PET-OMat-S (machine-learned potential) predicts that Al3Au2Hf3Ir in P-62m, hexagonal (under 4 GPa pressure) has an atomic volume of 17.5 Å³/atom.

DFT (LDA) predicts that Lu5Cu4Al in P4/mmm (remark: doubtful: it includes the strain energy of another functional's geometry) has a formation energy per atom of -0.26 eV atom⁻¹.

r²SCAN+D3(BJ) gives C4H12CuN2O4 in P21/c (at 1 GPa) a maximum spin magnetic moment on a single atom of 0.648 μ_B.

PBEsol+DMFT gives Ge4Lu2MnNi3 in P-4m2, tetragonal a largest paramagnetic-state d-shell local moment at long times of 2.135 μ_B and a largest unscreened (instantaneous) d-shell local moment of 2.755 μ_B.